Calculated properties

Q: What does DFT-r2SCAN give for BaPt₃Al₂ (P6/mmm)?
A: The states at Fermi level with spin-orbit coupling is 0.34 per eV per atom.

Q: What does DFT-r2SCAN give for Zr₃WFe₈ (R3m)?
A: The states at Fermi level with spin-orbit coupling is 0.65 per eV per atom and the cohesive energy with spin-orbit coupling is 5.17 eV/atom.

Task: estimate the DFT-r2SCAN result for HfMnGa₅ (P4/mmm).
Answer: states at Fermi level with spin-orbit coupling 0.27 per eV per atom

Task: estimate the DFT-r2SCAN result for Au₅In₂ (C2/c).
Answer: states at Fermi level with spin-orbit coupling 0.28 per eV per atom

Task: estimate the DFT-r2SCAN result for Ag₂Au₂Zn (Cmc2₁).
Answer: states at Fermi level with spin-orbit coupling 0.25 per eV per atom

Q: What does DFT-r2SCAN give for ordered Ta₁.₅Nb₀.₅Os (Cmmm)?
A: The states at Fermi level with spin-orbit coupling is 0.29 per eV per atom and the cohesive energy with spin-orbit coupling is 7.81 eV/atom.

Q: What does DFT-r2SCAN give for HfTa2Si (Cmcm)?
A: The states at Fermi level with spin-orbit coupling is 0.57 per eV per atom and the cohesive energy with spin-orbit coupling is 6.94 eV/atom.

Q: What does DFT-r2SCAN give for Nb₂V₄Sn₃C₃ (C2/c)?
A: The states at Fermi level with spin-orbit coupling is 0.52 per eV per atom.

Q: What does DFT-r2SCAN give for Mn₃Pd₁₂Bi (P4/mmm)?
A: The states at Fermi level with spin-orbit coupling is 0.61 per eV per atom.

Q: What does DFT-r2SCAN give for Pd₉AuIn₂ (P4/mmm)?
A: The states at Fermi level with spin-orbit coupling is 0.72 per eV per atom.

Task: estimate the DFT-r2SCAN result for Ba₂Ag₃Sn₅ (P4̄m2).
Answer: states at Fermi level with spin-orbit coupling 0.32 per eV per atom

Task: estimate the DFT-r2SCAN result for SmPtSn (Pnma).
Answer: states at Fermi level with spin-orbit coupling 0.51 per eV per atom